At the r2SCAN level, a Zn atom (bonded to 4 O; 3.56 Å from the defect) at an O vacancy (charge +2; the missing O was bonded to 2 In and 2 Zn; nearest metals Zn at 2.0 Å, In at 2.4 Å, Zn at 2.6 Å, In at 2.9 Å and Zn at 3.3 Å) in amorphous indium zinc oxide with an atomic In:Zn ratio of 1:5 (remark: not checked against measurements; a learned potential made the glass; without the cell's charged background, about 0.2 eV higher per unit of positive charge; with the core hole its sign may differ) shows an initial-state zinc 1s core-electron binding energy minus its mean value in the film without defects of 0.24 eV and an initial-state chemical shift of the Zn 1s XPS binding energy from the same atom's defect-free value of 0.06 eV. According to r2SCAN, a Zn atom (with a share of the trapped electrons; neighbours O at 1.92, 2.00 and 2.02 Å; nearest metal Zn at 2.41 Å; 1.82 Å from the defect) at an O vacancy with one H 3.7 Å away (charge -1; as H on metal; the missing O was bonded to 1 In and 2 Zn; the metals nearest to the vacant site are Zn at 1.7 Å, In at 1.8 Å, Zn at 1.8 Å, Zn at 3.0 Å and In at 3.4 Å) in amorphous indium zinc oxide with an atomic In:Zn ratio of 2:1 (remark: not checked against measurements; a learned potential made the glass; it may ionize in a larger cell; metals trap two of the electrons, and in HSE06 such forms are almost never as stable as charge +1; without the cell's charged background, about 0.2 eV higher per unit of positive charge; with the core hole its sign may differ) has an initial-state zinc 1s core-electron binding energy minus its mean value in the film without defects of 0.50 eV and an initial-state chemical shift of the Zn 1s XPS binding energy from the same atom's defect-free value of 0.75 eV. According to r2SCAN, a Zn atom (bonded to 4 O; 2.73 Å from the defect) at an O vacancy holding two H (charge +2; as one H on metal and a hydroxyl; the missing O was bonded to 1 In and 3 Zn; nearest metals Zn at 1.7 Å, In at 1.9 Å, Zn at 2.2 Å, Zn at 2.7 Å and In at 3.3 Å) in amorphous indium zinc oxide with an atomic In:Zn ratio of 1:2 (remark: not checked against measurements; a learned potential made the glass; without the cell's charged background, about 0.2 eV higher per unit of positive charge; with the core hole its sign may differ) has an initial-state zinc 1s core-electron binding energy minus its mean value in the film without defects of 0.28 eV and an initial-state chemical shift of the Zn 1s XPS binding energy from the same atom's defect-free value of 0.14 eV. According to r2SCAN, a Zn atom (bonded to 4 O; 3.03 Å from the defect) at interstitial H (charge -1; as H on metal; nearest metals Zn at 1.6 Å, Zn at 1.7 Å, Ga at 2.7 Å, Zn at 3.0 Å and Ga at 3.5 Å) in amorphous gallium zinc oxide with an atomic Ga:Zn ratio of 1:2 (remark: not checked against measurements; a learned potential made the glass; usually not the lowest form at this charge; includes a lasting rearrangement of the glass; without the cell's charged background, about 0.2 eV higher per unit of positive charge; with the core hole its sign may differ) has an initial-state zinc 1s core-electron binding energy minus its mean value in the film without defects of -0.22 eV and an initial-state chemical shift of the Zn 1s XPS binding energy from the same atom's defect-free value of -0.51 eV. At the r2SCAN level, a Zn atom (bonded to 4 O; 3.73 Å from the defect) at interstitial H (charge -1; as H on metal; nearest metals Zn at 1.6 Å, Zn at 1.7 Å, In at 3.0 Å, Zn at 3.0 Å and In at 3.1 Å) in amorphous indium zinc oxide with an atomic In:Zn ratio of 1:3 (remark: not checked against measurements; a learned potential made the glass; the structure isn't a minimum in HSE06; usually not the lowest form at this charge; without the cell's charged background, about 0.2 eV higher per unit of positive charge; with the core hole its sign may differ) shows an initial-state zinc 1s core-electron binding energy minus its mean value in the film without defects of 0.07 eV and an initial-state chemical shift of the Zn 1s XPS binding energy from the same atom's defect-free value of -0.11 eV. According to r2SCAN, a Zn atom (bonded to 4 O; 3.85 Å from the defect) at interstitial H (charge -1; as a hydroxyl; nearest metals Zn at 2.4 Å, Ga at 2.4 Å, Zn at 2.4 Å, Zn at 2.6 Å and Ga at 3.2 Å) in amorphous gallium zinc oxide with an atomic Ga:Zn ratio of 1:1 (remark: not checked against measurements; a learned potential made the glass; metals trap two of the electrons; includes a lasting rearrangement of the glass; without the cell's charged background, about 0.2 eV higher per unit of positive charge; with the core hole its sign may differ) has an initial-state zinc 1s core-electron binding energy minus its mean value in the film without defects of -0.05 eV and an initial-state chemical shift of the Zn 1s XPS binding energy from the same atom's defect-free value of 0.18 eV. At the r2SCAN level, a Zn atom (bonded to 4 O; 3.18 Å from the defect) at an O vacancy (charge 0; the missing O was bonded to 1 Ga and 2 Zn; nearest metals Ga at 1.5 Å, Zn at 1.5 Å, Zn at 1.8 Å, Ga at 3.1 Å and Zn at 3.2 Å) in amorphous gallium zinc oxide with an atomic Ga:Zn ratio of 1:5 (remark: not checked against measurements; a learned potential made the glass; with the core hole its sign may differ) shows an initial-state zinc 1s core-electron binding energy minus its mean value in the film without defects of 0.26 eV and an initial-state chemical shift of the Zn 1s XPS binding energy from the same atom's defect-free value of -0.04 eV. According to r2SCAN, a Zn atom (bonded to 4 O; 4.00 Å from the defect) at interstitial H (charge +1; as a hydroxyl; nearest metals Zn at 2.4 Å, Zn at 2.4 Å, Zn at 2.5 Å, Ga at 2.6 Å and Zn at 2.6 Å) in amorphous indium gallium zinc oxide with an atomic ratio of In:Ga:Zn = 1:3:6 (remark: not checked against measurements; a learned potential made the glass; without the cell's charged background, about 0.2 eV higher per unit of positive charge; with the core hole its sign may differ) has an initial-state zinc 1s core-electron binding energy minus its mean value in the film without defects of 0.22 eV and an initial-state chemical shift of the Zn 1s XPS binding energy from the same atom's defect-free value of 0.09 eV. At the r2SCAN level, a Zn atom (bonded to 4 O; 3.60 Å from the defect) at an O vacancy holding one H (charge -1; as H on metal; the missing O was bonded to 3 Ga; nearest metals Ga at 1.7 Å, Ga at 2.0 Å, Ga at 2.2 Å, Ga at 3.0 Å and Zn at 3.3 Å) in amorphous InGaZnO4 generated with a cooling rate of 3 K/ps (remark: not checked against measurements; a learned potential made the glass; metals trap two of the electrons, and in HSE06 such forms are almost never as stable as charge +1; without the cell's charged background, about 0.2 eV higher per unit of positive charge; with the core hole its sign may differ) shows an initial-state zinc 1s core-electron binding energy minus its mean value in the film without defects of 0.03 eV and an initial-state chemical shift of the Zn 1s XPS binding energy from the same atom's defect-free value of -0.31 eV. According to r2SCAN, a Zn atom (neighbours O at 1.97, 2.04, 2.06 and 2.37 Å; H at 1.78 Å; nearest metal Zn at 2.98 Å; 1.78 Å from the defect) at an O vacancy holding two H (charge +2; as one H on metal and a hydroxyl; the missing O was bonded to 2 In and 2 Zn; nearest metals In at 1.9 Å, Zn at 2.1 Å, Zn at 2.2 Å, Ga at 3.1 Å and In at 3.2 Å) in amorphous indium gallium zinc oxide with an atomic ratio of In:Ga:Zn = 1:1:4 (remark: not checked against measurements; a learned potential made the glass; without the cell's charged background, about 0.2 eV higher per unit of positive charge; with the core hole its sign may differ) has an initial-state zinc 1s core-electron binding energy minus its mean value in the film without defects of 0.77 eV and an initial-state chemical shift of the Zn 1s XPS binding energy from the same atom's defect-free value of 0.60 eV. At the r2SCAN level, a Zn atom (bonded to 4 O; 2.49 Å from the defect) at interstitial H (charge -1; as H on metal; nearest metals Zn at 1.7 Å, Zn at 1.9 Å, Zn at 2.5 Å, Zn at 2.8 Å and Zn at 3.1 Å) in amorphous indium gallium zinc oxide with an atomic ratio of In:Ga:Zn = 2:1:3 (remark: not checked against measurements; a learned potential made the glass; usually not the lowest form at this charge; includes a lasting rearrangement of the glass; without the cell's charged background, about 0.2 eV higher per unit of positive charge; with the core hole its sign may differ) shows an initial-state zinc 1s core-electron binding energy minus its mean value in the film without defects of -0.27 eV and an initial-state chemical shift of the Zn 1s XPS binding energy from the same atom's defect-free value of -0.15 eV.